Simulation summary

At the r2SCAN+rVV10 level, tetragonal CaSnTe<sub>2</sub> (1 1 0) in P4/nmm shows a specific surface energy of 0.38 J/m².

According to r²SCAN, the (1 0 1) surface of rippite (KNbSi<sub>2</sub>O<sub>7</sub>) (remark: may be polar) has a specific surface energy of 1.36 J/m².